Simulation summary

HSE06 run on interstitial oxygen near the interface between amorphous Al2O3 and the underlying amorphous InGaZnO4, 1.5 Å from interface 2 inside amorphous InGaZnO4, coordinated by 1 Al + 1 O in the 0 charge state and by 1 Al + 2 In in the -2 state (remark: one site in one model; a metastable level; includes a wider rearrangement of the stack; not converged with the cell's size; this method missed its lab check) finished: transition level above valence band of amorphous InGaZnO4 (-1/-2) = 1.22 eV, transition level below conduction band of amorphous InGaZnO4 (-1/-2) = 1.40 eV, transition level above valence band of amorphous Al2O3 (-1/-2) = 1.10 eV, transition level below conduction band of amorphous Al2O3 (-1/-2) = 4.33 eV
HISS run on an O vacancy near the interface of amorphous SiO2 on amorphous InGaZnO4, 5.6 Å into the amorphous SiO2 from interface 1 (remark: one site in one model; one charge is only metastable; a lower state of another sort isn't counted; the same calculation in HSE06 missed its lab check) finished: transition level above valence band of amorphous InGaZnO4 (+2/+1) = 3.97 eV
HISS run on W on Ga's site with added H near the interface of amorphous HfO2 on amorphous InGaZnO4, 1.4 Å into the amorphous InGaZnO4 from interface 1 (remark: one site in one model; a metastable level in HSE06; the glass itself may hold the carrier; includes a wider rearrangement of the stack; not checked against measurements) finished: transition level above valence band of amorphous InGaZnO4 (+3/+2) = 3.14 eV